DFT results

When a surface Ga atom (bonded to 4 O; 1.7 Å below the adsorbate-free surface's top heavy atom; one of 2 alike) beside the adsorbed product of the step O-H* + O-Mg(C5H5)* → (O)2Mg* + CpH (earlier: MgCp2 binds at O-H and loses Cp as CpH) on amorphous InGaZnO4 with 6.9 OH groups/nm² (at a coverage of 0.86/nm²) is calculated with PBEsol ΔSCF on r2SCAN+rVV10 geometries (remark: its lab check passed, but had no case like this; one small patch, and a learned potential made the glass; the surface is metastable, as it has a lower form; its calibration, in a metal, may not carry over; the product may have lower forms), the E_B(Ga 2p3/2) (adsorbate-free surface E_vac = 0, calibrated to one experimental line) is 1121.44 eV. We ran r2SCAN ΔSCF on r2SCAN+rVV10 geometries on a surface Ga atom (bonded to 3 N, and to O of the adsorbate; 0.1 Å below the adsorbate-free surface's top heavy atom) beside reacted MoO2Cl2 (split into ClMoO2 (on Ga and N) and Cl (on Ga)) on clean (10-10) surface of GaN (at a coverage of 1.01/nm²) (remark: its lab check passed, but had no case like this; its calibration, in a metal, may not carry over; other products may be lower) and found that its E_B(Ga 2p3/2) (adsorbate-free surface E_vac = 0, calibrated to one experimental line) is 1121.81 eV.